Simulation summary

According to LDA, ordered AlAs₀.₅Sb₀.₅ (R3m) has an electron effective mass of 0.10 mₑ. According to PBE+U, Tl₂FeSr₂O₆ (I4/mmm) has a largest local spin magnetic moment μ_spin of 4.110 μB. According to PET-OMAD-S (machine-learned potential), GaLuO₃ (P6₃/mmc) (+1% biaxial strain in the (0001) plane, other dimensions held) has a strain energy E_s of 2.856 meV per atom and a mean in-plane stress σ_∥ (positive = tensile) of 3.561 GPa. According to PBE+D3(BJ), ordered GaTe₀.₂₅Se₀.₇₅ (P3m1) (-1.2% uniaxial strain along [11-20]) (remark: without LO-TO splitting) has a highest phonon wavenumber at q = 0 (without LO–TO splitting) of 304 1/cm. According to PBE, Al₂InSc₂N₅ (R3̄m) has an elastic constant C13 of 85.37 GPa, an elastic constant C33 of 438.0 GPa, an elastic constant C44 of 111.1 GPa, a Voigt-Reuss-Hill Poisson ratio ν_VRH of 0.243, a polycrystalline P-wave velocity of 8.513 km/s and a polycrystalline transverse sound velocity of 4.959 km/s. At the PBE level, a two-dimensional (2D) nanosheet of SnVSe₄ (+2% uniaxial strain along a shortest lattice vector) shows a DOS near E_F (about ±0.2 eV) of 0.486 states/eV per atom. According to PET-OMat-S+D3(BJ) (machine-learned potential), SnMg₂SiN₄ (I4̄) (-0.75% uniaxial strain along [100]) (remark: without LO-TO splitting) has a highest phonon wavenumber at q = 0 (without LO–TO splitting) of 770 1/cm. At the PBE0@PBE level, CdBaTe₂ (R3̄m) (at 6 GPa) shows a theoretical electronic band gap of 2.6 eV. At the PBE level, Fe₃Ru₃La₂Si₄ (P2/m) (-1.5% uniaxial strain along [010]) shows a magnetization M of 0.3 μ_B/atom. According to r²SCAN, Mo₂WTaAs₄ (Pmm2) has a theoretical electronic band gap of 0.0 eV. At the PBE level, ZnCd₂PbSe₄ (P3m1) (at 1.5 GPa) shows an average volume per atom of 29 Å³ per atom. According to PBE+D3, AlGa3O6 (R3) has an average volume per atom of 10 Å³ per atom. According to PBEsol, TaLi₂PO₆ (R3̄) has a theoretical direct band gap of 3.825 eV. According to revPBE, MgZnO2 (P3m1) (P3m1 order with 33% unlike pairs) (remark: doubtful: it includes the strain energy of another functional's geometry) has a ΔE_f of -1.9 eV/atom. According to PBE+D3(BJ), Janus SnSSe (P3m1) has an a-axis lattice constant of 3.754 angstrom, a cell parameter along the c axis of 5.910 angstrom, a mass per unit volume of 5.290 g/cc, a mean NN distance of 2.643 angstrom, a minimum distance from Sn to its nearest neighbors of 2.615 angstrom and a longest Sn–X distance (X = first-shell neighbor) of 2.700 angstrom. At the LDA level, Sc2O2Se (I4/mmm) shows an average volume per atom of 14 Å³ per atom.